First-principles data

Crystal  Symmetry  System  Method  Remark  Result
MgBe₂ZnS₄  #111  +2% biaxial strain in the (001) plane, other dimensions held  PBEsol  -  strain-induced change in total energy 7.124 meV per atom; average in-plane stress (tensile positive) 3.170 GPa
cubic pyrochlore calcium pyrotantalate  -  -1.5% uniaxial strain along [111]  MS0  -  strain-induced change in total energy 2.812 meV per atom; longitudinal stress in uniaxial tension (+) or compression (−) -4.368 GPa
TaNb₆Pd  #139  -  PBEsol  -  near-Fermi-level density of states (DOS, window half-width ≈ 0.2 eV) 0.815 states/eV per atom; shear modulus (VRH average) 60.30 GPa; Young's modulus (Voigt–Reuss–Hill average) 163.9 GPa; single-crystal elastic constant C11 276.3 GPa; single-crystal elastic constant C12 155.3 GPa; single-crystal elastic constant C13 149.2 GPa
TaCu₃Zn₂  #123  -  PBEsol  -  ρ(300 K) 10.3 μΩ cm
RuNiCu₂Al₄  #47  -  HSE06  -  calculated E_g 0.00 eV
Sr₂CN₂F₂  #164  -  B1WC  -  calculated minimum direct energy gap 5.107 eV
L12 Ni₃Sn  -  +1.5% biaxial strain in the (001) plane  HSE06  -  lowest ω_opt(Γ) (< 0 if imaginary) 134.3 cm-1
Ti₆AgAu  #200  -  PBEsol  -  near-Fermi-level density of states (DOS, window half-width ≈ 0.4 eV) 1.158 states/eV per atom; shear modulus (VRH average) 69.76 GPa; Young's modulus (Voigt–Reuss–Hill average) 179.8 GPa; ω_max(Γ) of the simulation cell 308.0 cm-1; mixing energy relative to Ti₃Au and Ti₃Ag in the Pm3̄n structure 1.486 meV per atom; Poisson's ratio (Voigt–Reuss–Hill average) 0.289
MgCu₂WO₆  #146  -  PBEsol  -  net magnetic moment μ 0.20 μB per atom
SnPt₂S₂Se₄  #5  -  B1WC  -  calculated minimum direct energy gap 1.541 eV
Cd₂Hg₃STe₄  #8  -0.8% uniaxial strain along [010]  N12  -  volume 32.9 Å³ per atom
Ti₂RhPtIn₂  #187  -  HSE06  -  volume 16.8 Å³ per atom
GaSi2HS  P3m1  -  r2SCAN+rVV10  -  average electron effective mass 0.25 mₑ
LaPtCu₄  #216  -  PBEsol  without LO-TO splitting  highest-frequency Γ mode without LO–TO splitting 272 cm-1
MgLaAg₂  #166  -  HSE06  without LO-TO splitting  highest-frequency Γ mode without LO–TO splitting 220 cm-1
MgCdO₂  #166  +2% biaxial strain in the (0001) plane  HSE06  -  calculated minimum direct energy gap 3.310 eV; strain-induced change in total energy 7.569 meV per atom; average in-plane stress (tensile positive) 5.495 GPa